compound	symmetry	case	functional	remark	result
ScZrSi2As2	P4mm	-	HSE06	-	volume 18.0 Å3/atom
BaSrPdAg	F-43m	-	PBEsol	-	ΔH<sub>f</sub> -0.33 eV/atom
RuPt	P4/mmm	-	mBEEF	-	volume 13.9 Å3/atom
La<sub>4</sub>Y<sub>2</sub>O<sub>9</sub>	P-3m1	-	PBEsol	-	reciprocal of the direction-averaged inverse hole effective mass 2.049 mₑ; Hill shear modulus 40.23 GPa; E<sub>VRH</sub> 109.5 GPa; elastic constant C<sub>11</sub> 217.8 GPa; elastic constant C<sub>12</sub> 142.0 GPa
Ti<sub>2</sub>TaMo<sub>3</sub>	Cmm2	-	PBEsol	-	bulk modulus 200 GPa
NaO<sub>2</sub>Cl	C2/c	+0.5% [001] uniaxial strain	r2SCAN	-	low-frequency dielectric constant 4.5
nickel(II) metavanadate	C2/m	-	r2SCAN	doubtful: it relaxed to a cell whose proportions differ from the given one's by over 8%; without LO-TO splitting	highest phonon wavenumber at q = 0 (without LO–TO splitting) 990 cm^-1
B<sub>3</sub>Al<sub>2</sub>N<sub>3</sub>P<sub>2</sub>	R3m	-	PET-OMat-S (machine-learned potential)	-	elastic constant C<sub>11</sub> 297.1 GPa; elastic constant C<sub>12</sub> 119.8 GPa; elastic constant C<sub>13</sub> 33.28 GPa; elastic constant C<sub>33</sub> 221.2 GPa; elastic constant C<sub>44</sub> -85.80 GPa
KPbF<sub>3</sub>	Pmmn	-	EV93	doubtful	reciprocal of the direction-averaged inverse hole effective mass 2.658 mₑ
HfTa<sub>2</sub>Ge<sub>2</sub>Si<sub>4</sub>	C222	-	PBEsol	-	near-Fermi-level density of states (DOS, window half-width ≈ 0.2 eV) 0.216 states/eV per atom; Hill shear modulus 132.0 GPa; E<sub>VRH</sub> 314.9 GPa; Poisson's ratio from the Hill-averaged bulk and shear moduli 0.193; longitudinal wave velocity of the polycrystalline aggregate 5.987 km/s; polycrystalline transverse sound velocity 3.693 km/s
K<sub>3</sub>ZnF<sub>6</sub>	P-1	(001) in-plane biaxial strain of -1.5%	PET-MAD-S 1.6 (machine-learned potential)	-	softest optical mode frequency at q = 0 (negative if unstable) 66.67 cm^-1
ordered Ba<sub>0.75</sub>Ca<sub>0.25</sub>S	Cmmm	-	r2SCAN	-	mass per unit volume 3.929 g/cm3; mean NN distance 3.072 angstrom; lattice constant a 8.860 angstrom; lattice parameter b 12.51 angstrom; cell parameter along the c axis 4.425 angstrom; Ba–neighbour distance averaged over the 6 closest atoms 3.169 angstrom
ordered Cd<sub>0.5</sub>Hg<sub>0.5</sub>S<sub>0.25</sub>Te<sub>0.75</sub>	Pmm2	-	r2SCAN	-	lattice constant a 4.546 angstrom; lattice parameter b 4.547 angstrom; cell parameter along the c axis 12.67 angstrom; mass per unit volume 6.600 g/cm3; mean NN distance 2.744 angstrom
CaSnS2	P4/mmm	on the lattice of CaSnSe2	SevenNet-l3i5 (machine-learned potential)	-	softest optical mode frequency at q = 0 (negative if unstable) -115.2 cm^-1
Zn<sub>2</sub>SnPbSb<sub>4</sub>	I-4	under an applied pressure of 1.5 GPa	optB86b-vdW	-	near-Fermi-level density of states (DOS, window half-width ≈ 0.2 eV) 0.084 states/eV per atom
MgScCu	Cmcm	in the MgScPt lattice	r2SCAN	-	room-temperature resistivity 24.0 micro-ohm cm
Ge3Sn	C2/m	-	HSE06	-	near-Fermi-level density of states (DOS, window half-width ≈ 0.2 eV) 0.004 states/eV per atom
Ti<sub>5</sub>In	P-62m	(0001) in-plane biaxial strain of +1%	PBEsol	-	softest optical mode frequency at q = 0 (negative if unstable) 117.2 cm^-1
LiScSnPbO6	R3	-	r2SCAN+rVV10	-	ΔH<sub>f</sub> -2.17 eV/atom
Ti3ZnAl2	P4/mmm	-	r2SCAN+SOC	-	calculated VBM–CBM gap 0.00 eV
ZrNi<sub>6</sub>Al	P4/mmm	-	r2SCAN	without LO-TO splitting	highest phonon wavenumber at q = 0 (without LO–TO splitting) 340 cm^-1
ordered Sc<sub>0.25</sub>Ga<sub>0.25</sub>Al<sub>0.5</sub>N	P-42m	(001) in-plane biaxial strain of +1%	HSE06	-	calculated VBM–CBM gap 4.25 eV
MgCdTeS	Pm	-	r2SCAN	-	volume 29.4 Å3/atom
ordered MgS<sub>0.5</sub>Te<sub>0.5</sub>	P3m1	-	HSE06	-	volume 27.7 Å3/atom